DFT results

Formula	Symmetry	Case	Method	Remark	Result
Si dangling bond (two Si and one O back bonds) near the interface of La-doped HfO₂/SiO₂/Si(001)	-	0.5 Å into the Si from interface 1, the upper (001) face of Si against SiO2, Fermi level at the VBM of Si, against H2 molecules	HISS	one site in one model; not checked against measurements	formation energy from the H-passivated site (charge +1) 1.11 eV; formation energy from the H-passivated site (charge 0) 1.44 eV; formation energy from the H-passivated site (charge -1) 2.91 eV
InGaZnO₄ in the amorphous phase	-	O atom (bonded to 1 In and 2 Ga; 2.71 Å from the defect) at an O vacancy holding one H (charge +1; as H on metal; the missing O was bonded to 1 In, 2 Ga and 1 Zn; nearest metals Ga at 1.9 Å, Zn at 2.1 Å, In at 2.3 Å, Ga at 2.5 Å and Ga at 2.9 Å)	LAK on r²SCAN geometries	such values missed their lab check; a learned potential made the glass	quadrupole coupling C_Q of ¹⁷O 5.05 MHz
bare monoclinic HfO2(-111)	-	F atom (bonded to Hf of the surface) of reacted XeF2 (split into Xe (on Hf) and 2 × F (on Hf)), coverage 0.76 per nm²	r²SCAN ΔSCF on r²SCAN+rVV10 geometries	not checked against measurements; other products may be lower	core-level F 1s binding-energy shift (relative to F bonded to Xe in gaseous XeF2) -2.45 eV; initial-state part of the F 1s shift (relative to F bonded to Xe in gaseous XeF2) -1.57 eV; final-state (screening) part of the F 1s shift (relative to F bonded to Xe in gaseous XeF2) -0.88 eV
Ti monovacancy in a-Ti₃₈B₂₅N₃₇	-	site-averaged	RPBE on r²SCAN geometries	not checked against measurements; a learned potential made the glass; sites were chosen for an easy hop of the host's atom	formation energy (against bulk Ti) 2.74 eV
dissociation of adsorbed CHCHCHC into adsorbed CHCHCH and adsorbed C on the Si-terminated (112) surface of tetragonal WSi₂	-	-	harmonic transition-state theory on RPBE//rev-vdW-DF2	the surface itself rearranges; the barrier may be too low, as DFT didn't follow the whole path; a much lower path may exist	log10 of the forward rate constant in s⁻¹ (200 °C) -3.3; log10 of the forward rate constant in s⁻¹ (300 °C) -0.4; log10 of the forward rate constant in s⁻¹ (400 °C) 1.6; log10 of the backward rate constant in s⁻¹ (300 °C, per site at unit coverages) 6.6
the reaction HCHO* → HCO* + H* on Ir(111) precovered with 1.9 (MeCp) per nm²	-	1.61 nm² cell	harmonic transition-state theory on RPBE//rev-vdW-DF2	the saddle is mainly another motion than the bond's breaking	log10 of the forward rate constant in s⁻¹ (200 °C) 11.6; log10 of the forward rate constant in s⁻¹ (300 °C) 11.8; log10 of the forward rate constant in s⁻¹ (400 °C) 11.9; log10 of the backward rate constant in s⁻¹ (300 °C, per site at unit coverages) 5.7
Si(111), with one Cl on each top Si atom	-	etch step H(g) → H (on its neighbour Si), with none of the surface's bonds parted (the first reaction of H• near the Si-Si back bond of (*Si)3SiCl), 1.15 nm² cell	rev-vdW-DF2//r²SCAN+rVV10	r2SCAN+rVV10 missed its lab check on barriers; another bond may react more easily; semilocal DFT tends to lower or remove radicals' barriers; the saddle may be that of another motion	activation barrier (from the adsorbed state) 0.17 eV; transition-state energy (relative to the separated reactants) 0.11 eV; reverse barrier 0.62 eV; overall barrier (largest rise from any state to a later one) 0.17 eV
polar orthorhombic (Pca21) ZrO2 with Mg on 3.12% of the cation sites and compensating vacancies on 1.56% of the O sites	-	(001) film at -3% biaxial strain, one quasi-random Zr31MgO63 cell, single domain, axis 1 the long one and 3 along the polarization as counted from fluorite	r2SCAN	not checked against measurements; functionals disagree widely	piezoelectric constant d33,f of a clamped film (along its normal) -0.11 pm/V
NbB₂	P6/mmm, no. 191	Ru diffusing by the vacancy mechanism, substitutional on the Nb site, paired with V_Nb	r2SCAN	-	Bader charge of Ru (at the transition state) -0.11 e; magnetic moment of Ru (at the transition state) 0.0 μB; relaxation volume (at the transition state) 2.2 Å³; shortest Ru-B distance (at the transition state) 2.13 Å; shortest Ru-Nb distance (at the transition state) 2.60 Å
LuPd2Sn	Fm-3m	r2SCAN structure	r²SCAN + Boltzmann transport with a constant mean free path	not checked against measurements	transverse orbital magnetoresistance Δρ/ρ (averaged over three axes, with field times mean free path at 100 T nm) 1.2 %; transverse orbital magnetoresistance Δρ/ρ (averaged over three axes, with field times mean free path at 1000 T nm) 35 %; longitudinal orbital magnetoresistance Δρ/ρ (averaged over three axes, with field times mean free path at 100 T nm) 0.89 %; longitudinal orbital magnetoresistance Δρ/ρ (averaged over three axes, with field times mean free path at 1000 T nm) 23 %
the gas-phase reaction MoOBr4 + SiH4 → Mo(O)HBr3 + SiH3Br	-	-	ωB97M-V//PBE0-D3(BJ)	not checked against measurements	reaction enthalpy at 298 K -46.3 kJ/mol; Gibbs energy of reaction at 298 K and 1 bar -55 kJ/mol; Gibbs energy of reaction at 500 K and 1 bar -62 kJ/mol; Gibbs energy of reaction at 700 K and 1 bar -68 kJ/mol
gaseous Rh(PMe3)⁻	-	singlet, anion of: (trimethylphosphine)rhodium	ωB97X-D3(BJ)	more diffuse functions might bind the anion more; the ion is at best metastable	Hirshfeld charge on the Rh atom -0.67 e; Hirshfeld charge on the trimethylphosphine ligand -0.33 e
Ti-substituted R3m InGaZnO₄ (Ga-site fraction 4%, dopant density 4.9×10²⁰ cm⁻³)	-	Ga and Zn on separate crystal planes, periodically arranged neutral dopants, cell fixed to the undoped r2SCAN one, spin-orbit interaction omitted	r2SCAN	the same calculation in HSE06 missed its lab check	theoretical change in the band gap (undoped host with as many electrons in jellium) -0.001 eV; rise of the absorption edge (undoped host with as many electrons in jellium) 0.795 eV; optical effective mass (undoped host with as many electrons in jellium) 0.354 m_e; unscreened plasma energy (undoped host with as many electrons in jellium) 1.38 eV
SiCl₂I₂* → SiClI₂* + Cl* on the Si-terminated CoSi₂(111) surface	-	-	optB88-vdW//rev-vdW-DF2	the same calculation in rev-vdW-DF2 missed its lab check	activation barrier from the adsorbed reactant 0.98 eV; energy of the transition state relative to the gas-phase reactant 0.27 eV
interstitial C at the metastable form of the coincidence interface of C54 TiSi2(001) with N-terminated TiN(111)	-	1 solute per 1.38 nm², 7:19 surface-cell coincidence, twist 4.2°, TiN strain -3.1% and -3.6%, axes set so that a < b < c	RPBE	the same calculation in r2SCAN missed its lab check; an idealized interface, with no sites tried inside the TiN; the clean interface may be only metastable; the fracture surfaces are metastable; the host has moments that may be an artifact; the conductor would break within itself first	Rice-Wang change in the work of separation per solute atom (negative if embrittling) (solute on the TiN fracture surface) -0.29 eV
SiCH₃/Cu(111) adsorption system	-	-	r²SCAN+rVV10//rev-vdW-DF2	the same calculation in rev-vdW-DF2 missed its lab check	formation energy (against CH4(g), SiH4(g) and H2(g)) -0.07 eV
a bilayer of α-In2Se3 (fourfold side down) on α-In2Se3 (fourfold side up) in AcBbA BcCaB stacking	-	at -4% biaxial strain, sites lettered from the bottom, anions in capitals	LDA	not checked against measurements; a layer's own planes slip at some shifts, so it may keep its form only by symmetry	interlayer spacing between the facing atomic planes 2.967 Å; electrostatic potential step (vacuum above minus below) -19.6 mV; interlayer shear mode of rigid layers 11.5 cm-1; interlayer breathing mode of rigid layers 21.6 cm-1; mean electrostatic potential at the upper layer's atoms minus the lower's -21.7 mV
fragmentation of surface-bound Mo(NH₂)(HI)I into surface-bound Mo(NH₂)I and HI on the (001) face of beta-Mo₂N terminated by molybdenum and nitrogen	-	-	r²SCAN+rVV10//rev-vdW-DF2	this method puts whole depositions too far uphill; the program warned about an electronic state	reaction energy (each species adsorbed separately) -0.05 eV
supported Mg_6 cluster on bare c-TaN(100) with a distorted substrate	-	lowest-lying isomer found, unreacted with the support	RPBE	the same calculation in r2SCAN+rVV10 missed its lab check; a larger cell may hold a lower, longer shape; a soft, vacancy-free slab, unlike the real crystal	binding energy per atom against isolated adatoms (positive if bound) 0.48 eV; energy to detach one atom as an isolated adatom 0.85 eV; energy per atom relative to the bulk metal 0.17 eV; binding energy per atom against free atoms (positive if bound) 1.16 eV; energy to split into adsorbed clusters of 4 and 2 atoms 0.89 eV; energy to split into adsorbed clusters of 3 and 3 atoms 0.64 eV
SiOCH, modeled as methylated amorphous SiO₂ with 2.8 Si-CH₃ and 1.4 OH per nm²	-	H2 adsorbed on a full inhibitor layer of octylphosphonic acid (bound by OctPO3H2 + OH* → PC8H18O3* + H2O; 0.7 per nm²), slab cell with a surface area of 1.45 nm²	transition-state theory on rev-vdW-DF2//r²SCAN+rVV10	r2SCAN+rVV10 missed its lab check on layers' densities and losses; one patch of a glass that a learned potential made; the slab may have a lower form	Arrhenius activation energy of molecular desorption (250 °C) 0.02 eV; log10 of the rate constant of molecular desorption in s⁻¹ (150 °C) 12.6; log10 of the rate constant of molecular desorption in s⁻¹ (250 °C) 12.7; log10 of the rate constant of molecular desorption in s⁻¹ (350 °C) 12.7; log10 of the rate constant of molecular desorption in s⁻¹ (450 °C) 12.7
W	Im-3m	randomly placed interstitial C atoms, 6.0 per 100 lattice sites, atoms at rest, averaged over directions	r²SCAN + Kubo-Greenwood on PBEsol geometries	not checked against measurements; spin-orbit coupling, which is left out, would probably raise it	residual resistivity 40.9 μΩ cm; residual resistivity per defect concentration 6.8 μΩ cm per % of sites
layer of surface-bound CO on (010)-oriented NiSi with nickel–silicon termination (unit cell with b < a < c)	-	lateral cell area: 1.16 nm²	rev-vdW-DF2	-	work function (6.9 per nm²) 5.87 eV; mean Bader charge per adsorbate (6.9 per nm²) -0.74 e; work function (8.7 per nm²) 5.96 eV; mean Bader charge per adsorbate (8.7 per nm²) -0.41 e; work function (10.4 per nm²) 5.80 eV; mean Bader charge per adsorbate (10.4 per nm²) -0.61 e
CH₃C(CH₂)CH₃ adsorbed on the (100) facet of RuAl with Al as the terminating layer	-	-	rev-vdW-DF2	this method missed its lab check	adsorption energy (negative if bound) -0.82 eV; formation energy (against CH4(g) and H2(g)) 2.47 eV
gas-phase dissociative electron attachment e⁻ + GeH(OMe)2 → GeH(OMe) + OCH3⁻	-	-	PBE0-D3(BJ)//ωB97X-D3(BJ)	not checked against measurements	thermochemical threshold energy at 0 K 0.70 eV
•Si≡Si3 defect near the Si₂N₂O/Si(001) interface	-	1.0 Å into the Si from interface 2, total charge 0, reaction: Si-H + H′2 → Si-H′ + HH′	r2SCAN	one path at one site in one model; only H's modes are counted; the same calculation in HSE06 missed its lab check	zero-point correction to the forward barrier (with hydrogen) -0.017 eV; zero-point correction to the forward barrier (with deuterium) -0.012 eV; zero-point correction to the reverse barrier (with hydrogen) -0.018 eV; zero-point correction to the reverse barrier (with deuterium) -0.013 eV; zero-point correction to the reaction energy (with hydrogen) 0.002 eV; zero-point correction to the reaction energy (with deuterium) 0.001 eV
a-Al₂O₃ with a surface OH coverage of 7.2 per nm²	-	reaction O-[C3H9Si]* + MoCp2H2 → O-MoH(C5H5)2* + [C3H9Si]H (MoCp2H2 = bis(cyclopentadienyl)dihydridomolybdenum) at a full inhibitor layer of (dimethylamino)trimethylsilane (bound by SiMe3(NMe2) + H* → SiC3H9* + C2H7N; 2.7 per nm²), 1.11 nm² surface unit cell, gas-phase pressure of 10 Pa	transition-state theory on optB88-vdW//r²SCAN+rVV10	not checked against measurements; from a constrained structure, not a true saddle; one patch of a glass that a learned potential made; the slab has a lower form; with estimated vibrations	Arrhenius activation energy of the reaction from the adsorbed state (250 °C) 3.38 eV; log10 of the rate constant of the reaction from the adsorbed state in s⁻¹ (250 °C) -20.3; log10 of the reverse rate constant in s⁻¹ (250 °C) -4.7; log10 of the reaction probability per collision (250 °C) -30.2
beta-Ga2O3	C2/m	interstitial O next to interstitial O, charge +1, spin 1/2, about C1 symmetry, nucleus: O with 3 Ga at 1.84 to 1.94 Å, 2.69 Å from the atom with the most spin	r²SCAN on HSE06 geometries	this charge is never the stable one; in a test radical the isotropic part was over 25% off the all-electron value	isotropic ¹⁷O hyperfine coupling a -2.72 MHz; axial ¹⁷O hyperfine coupling b (A∥ = a + 2b) -3.49 MHz
gas-phase dissociation SiH2(nBu) → SiH2 + nBu	-	-	B2GP-PLYP-D3(BJ)//ωB97X-D3(BJ)	not checked against measurements	bond dissociation energy at 0 K 2.64 eV
rutile TiO₂	-	epitaxial (111) film, -0.5% in-plane biaxial strain, C2/m symmetry	PBEsol	not checked against measurements; its symmetry isn't settled	strain energy relative to the stress-free cell 1.9 meV per formula unit; mean in-plane stress (positive if tensile) -2.0 GPa
Ru(MeCp)2 adsorbed on Ru(0001)	-	-	optB88-vdW//rev-vdW-DF2	the same calculation in rev-vdW-DF2 missed its lab check	adsorption energy (negative if bound) -1.27 eV; formation energy (against Ru(s), CH4(g) and H2(g)) 11.61 eV
aqueous cleavage of the Ge-O bond of GeH(GeH3)2-OH (a cluster model of germanium) by F⁻	-	3 added explicit waters, c(etchant) = 1 mol/L, associative path instead of the lowest path located	PBE0-D3(BJ)/SMD//B3LYP-D4	this method missed its lab check; rough, as a constrained structure stands in for a saddle	Gibbs energy barrier at 25 °C (largest rise from the reactants or any minimum reached first) 86.1 kJ/mol
reaction Rh(acac)(CO)2(g) + 3 O2(g) → Rh(s) + 3 CO2(g) + 4 CO(g) + 7/2 H2(g)	-	acac: acetylacetonate	ωB97M(2) with measured sublimation enthalpies	the same calculation in ωB97M-V missed its lab check	reaction enthalpy at 298 K -9.66 eV